ordered Mg0.5Zn0.5Se in P-4m2, Al-for-Mg substitution (Al_{Mg}), an ordered alloy, in the growth that favours it most, with chemical potentials relative to the elements of -0.1 eV for Al and -1.29 eV for Mg by r2SCAN+rVV10 with HSE06 band edges + a hydrogenic model with r2SCAN's band mass (remark: not checked against measurements) => E_f(q = 0, EF = E_VBM) 0.91 eV
Zn2SnO4 in P4122, interstitial C, in the growth that favours it most, with chemical potentials relative to the elements of 0 eV for C by r2SCAN with HSE06 band edges (remark: a lower state may be missing; an unsure finite-size correction; not checked against measurements) => E_f(q = +4, EF = E_VBM) -4.97 eV, energy of defect formation with the Fermi level at the gap centre 1.57 eV
tetragonal TiPbO3, Ag-for-Pb substitution (Ag_{Pb}), in the growth that favours it most, with chemical potentials relative to the elements of 0 eV for Ag and -1.59 eV for Pb by r2SCAN with HSE06 band edges (remark: not checked against measurements) => E_f(q = +1, EF = E_VBM) 1.38 eV, E_f(q = -1, EF = E_VBM) 2.00 eV, energy of defect formation with the Fermi level at the gap centre 0.48 eV
Ta3N5 (tantalum nitride) in Cmcm, Se-for-N substitution (Se_{N}), on the 8f site with 3 Ta neighbours at a mean 2.01 Å, with chemical potentials relative to the elements of -0.68 eV for Se and -1.02 eV for N by r2SCAN with HSE06 band edges (remark: an unsure finite-size correction; not checked against measurements) => E_f(q = +5, EF = E_VBM) -2.77 eV
tetragonal BaTiO3 in P4mm, Bi on Ba's site, in the growth that favours it most, with chemical potentials relative to the elements of 0 eV for Bi and -4.69 eV for Ba by r2SCAN with HSE06 band edges + a hydrogenic model with r2SCAN's band mass (remark: the perfect host is probably unstable at 0 K; not checked against measurements) => E_f(q = 0, EF = E_VBM) 0.81 eV
Dy2O3 (dysprosium oxide) in Ia-3, Na-for-Dy substitution (Na_{Dy}), on the 8a site with 6 O neighbours at a mean 2.28 Å, in the growth that favours it most, with chemical potentials relative to the elements of -1.98 eV for Na and -7.83 eV for Dy by r2SCAN with HSE06 band edges (remark: the guest's 4f shell is frozen; not checked against measurements) => E_f(q = 0, EF = E_VBM) 4.11 eV, E_f(q = -2, EF = E_VBM) 6.00 eV, energy of defect formation with the Fermi level at the gap centre 0.55 eV
MgZn7Se8 in F-43m, Co on Zn's site, an ordered alloy, on the 4b site with 4 Se neighbours at a mean 2.47 Å, in the growth that favours it most, with chemical potentials relative to the elements of -0.13 eV for Co and -1.18 eV for Zn by r2SCAN with HSE06 band edges (remark: the defect may not keep this charge in a larger cell; not checked against measurements) => E_f(q = +1, EF = E_VBM) 0.21 eV
Zn4SeS3 in P-43m, Ce on Zn's site, an ordered alloy, in the growth that favours it most, with chemical potentials relative to the elements of -3.15 eV for Ce and -0.01 eV for Zn by r2SCAN with HSE06 band edges (remark: not checked against measurements) => E_f(q = +2, EF = E_VBM) 0.01 eV, E_f(q = +1, EF = E_VBM) 0.12 eV, E_f(q = 0, EF = E_VBM) 2.92 eV, E_f(q = -1, EF = E_VBM) 6.05 eV, energy of defect formation with the Fermi level at the gap centre 1.64 eV
ZrSiO4 in I41/amd, interstitial Mn, with the pure elements as reservoirs by hybrid DFT (HSE06) (remark: a lower state may be missing; a hybrid suits this metal reservoir poorly; not checked against measurements) => E_f(q = 0, EF = E_VBM) 4.38 eV, E_f(q = -3, EF = E_VBM) 23.25 eV
ceria (cerium dioxide) in Fm-3m, substitutional Au on the Ce site, dopant-favourable growth limit, (Δμ_Au, Δμ_Ce) = (0, -8.97) eV with respect to the elements by r2SCAN with HSE06 band edges (remark: a lower state may be missing; not checked against measurements) => E_f(q = -2, EF = E_VBM) 8.18 eV, E_f(q = -3, EF = E_VBM) 11.25 eV
paraguanajuatite (Bi2Se3), H-for-Se substitution (H_{Se}), on the 6c site with 3 Bi neighbours at a mean 2.85 Å, in the growth that favours it most, with chemical potentials relative to the elements of -0.71 eV for H and -0.73 eV for Se by r2SCAN+rVV10 with HSE06 band edges + a hydrogenic model with r2SCAN's band mass (remark: not checked against measurements) => E_f(q = 0, EF = E_VBM) 2.24 eV
cristobalite-like GeSe2 in I-42d, W in an interstitial position (W_{i}), in the growth that favours it most, with chemical potentials relative to the elements of -1 eV for W by r2SCAN+rVV10 with HSE06 band edges (remark: a lower state may be missing; an unsure finite-size correction; not checked against measurements) => E_f(q = +4, EF = E_VBM) 2.34 eV, E_f(q = +3, EF = E_VBM) 1.38 eV
ZrO2 (zirconium oxide) in Pca21, Si in an interstitial position (Si_{i}), with the pure elements as reservoirs by hybrid DFT (HSE06) (remark: a lower state may be missing; not checked against measurements) => E_f(q = -2, EF = E_VBM) 15.50 eV, E_f(q = -4, EF = E_VBM) 25.42 eV
rhombohedral AlLaO3, W in an interstitial position (W_{i}), in the growth that favours it most, with chemical potentials relative to the elements of 0 eV for W by r2SCAN with HSE06 band edges (remark: a lower state may be missing; an unsure finite-size correction; the guest may have taken a host atom's site; not checked against measurements) => E_f(q = +6, EF = E_VBM) -6.64 eV, E_f(q = +5, EF = E_VBM) -4.49 eV, energy of defect formation with the Fermi level at the gap centre 8.81 eV
CuAu-ordered GaAlAs2 in P-4m2, interstitial Co, an ordered alloy, in the growth that favours it most, with chemical potentials relative to the elements of -0.17 eV for Co by r2SCAN with HSE06 band edges (remark: a lower state may be missing; not checked against measurements) => E_f(q = +2, EF = E_VBM) 1.32 eV, E_f(q = +1, EF = E_VBM) 0.99 eV, E_f(q = 0, EF = E_VBM) 2.63 eV, E_f(q = -1, EF = E_VBM) 4.37 eV, energy of defect formation with the Fermi level at the gap centre 1.91 eV
Ga3AlP4 in P-43m, Ir on Ga's site, an ordered alloy, in the growth that favours it most, with chemical potentials relative to the elements of -1.21 eV for Ir and -0.42 eV for Ga by r2SCAN with HSE06 band edges (remark: a lower state may be missing; not checked against measurements) => E_f(q = +1, EF = E_VBM) 2.03 eV, E_f(q = 0, EF = E_VBM) 2.81 eV, energy of defect formation with the Fermi level at the gap centre 2.81 eV